LDA predicts that VNbSe4 [P-6m2] (on the lattice of VNbS4) has a calculated VBM–CBM gap of 0.0 eV.

revPBE gives zinc oxide (ZnO) (at 8 GPa) a calculated VBM–CBM gap of 1.0 eV. In experiments on ZnO (P63mc) at ambient pressure, the band gap is 3.2 eV (300 K).

GW (G0W0@PBE) gives wurtzite cadmium selenide a calculated VBM–CBM gap of 1.1 eV. Measurements on it find a band gap of 1.74 eV (hexagonal).

HSE06 gives a two-dimensional (2D) nanosheet of GeBi2Te4 (+2% biaxial strain in its plane) (remark: doubtful: the step to a band edge, which was taken from another method's bands, may not hold here) a calculated VBM–CBM gap of 0.4 eV.

PBE predicts that Mn3Sn [P6_3/mmc] has a calculated VBM–CBM gap of 0.0 eV.

PBE predicts that Zr3Si3N8 [Pm] has a calculated VBM–CBM gap of 1.9 eV.

PBE+D3(BJ) predicts that Zn2PCl [P3m1] (+1.5% biaxial strain in the (0001) plane) has a calculated VBM–CBM gap of 0.0 eV.

r2SCANh gives titanium dioxide (TiO2) [P4_2/nmc] (on the lattice of HfO2) a calculated VBM–CBM gap of 3.0 eV. In experiments on unstrained TiO2 (tetragonal), the band gap is 3.05 eV.

PBE predicts that TaTiMoP3 [P3m1] has a calculated VBM–CBM gap of 0.0 eV.

GW (G0W0@PBE) predicts that GaAlN2 [P3m1] (P3m1 order with 33% unlike pairs) has a calculated VBM–CBM gap of 4.1 eV.

PBEsol gives LiAuTe [Cmcm] a calculated VBM–CBM gap of 0.0 eV.

r2SCAN0 gives Li3LaBi2 [P-3m1] (+2% biaxial strain in the (0001) plane, other dimensions held) a calculated VBM–CBM gap of 1.1 eV.

PBE gives Li2Ag4ZnPb [R-3m] (-1.2% biaxial strain in the (0001) plane) a calculated VBM–CBM gap of 0.0 eV.

revPBE predicts that NaCd [Pmmn] (+2.4% uniaxial strain along [100]) has a calculated VBM–CBM gap of 0.0 eV.

PBEsol gives CoFe [Imma] a calculated VBM–CBM gap of 0.0 eV. As measured, CoFe (phase not stated) has a band gap of 0 eV (metallic, no gap).

PBEsol predicts that Sc3InAl3N7 [I4mm] (+6.75% shear strain between [110] and [001]) has a calculated VBM–CBM gap of 0.2 eV.

PBE predicts that WMoSi4 [P2] (+1.5% biaxial strain in the (100) plane, other dimensions held) has a calculated VBM–CBM gap of 0.0 eV.

PBEsol predicts that SnSi3O8 [C2] has a calculated VBM–CBM gap of 3.5 eV.

GLLB-SC gives Ga3P2As [P3m1] (at 8 GPa) a calculated VBM–CBM gap of 2.0 eV.

LDA gives gamma-Ge3N4 [Fd-3m] (+1% biaxial strain in the (111) plane) a calculated VBM–CBM gap of 1.9 eV.

LDA (VWN) gives MgAl2SiO6 [P-3m1] (-1.5% biaxial strain in the (0001) plane) a calculated VBM–CBM gap of 1.9 eV.

HSE06@PBE predicts that SiGe5N8 [Pm] (+1.6% biaxial strain in the (001) plane, other dimensions held) has a calculated VBM–CBM gap of 3.6 eV.

PBEsol gives La3In4Cl [I4/mcm] (-1.5% biaxial strain in the (100) plane) a calculated VBM–CBM gap of 0.0 eV.

PBEsol predicts that GeSiS4 [I-4] (+1% biaxial strain in the (001) plane) has a calculated VBM–CBM gap of 2.3 eV.